With r2SCAN+D3(BJ), we obtain for In₂SeS [P6̄m2, #187] ((0001) plane strained biaxially by -2%) a harmonic average of the effective mass of holes over crystal directions of 0.345 mₑ, a total energy per atom referenced to zero strain of 6.923 meV per atom and an avg. in-plane stress (+ = tension) of -2.002 GPa. Calculations on ZrHfSi₂O₈ [Amm2, #38] with r2SCAN yield a harmonic average of the effective mass of holes over crystal directions of 1.493 mₑ.